Simulation summary

a-MoO3 (4.1 OH nm⁻²), modelling the native oxide of molybdenum, bearing the surface product of O-H* + MoO2Br2 → O-MoO2Br* + HBr, reaction MoO2Br* + H2 → MoHO2* + HBr, 1.46 nm² cell; r²SCAN+rVV10 (remark: one patch of a glass that a learned potential made; the precursor's own reaction is doubtful); d_Mo-H (new bond, product state) 1.71 Å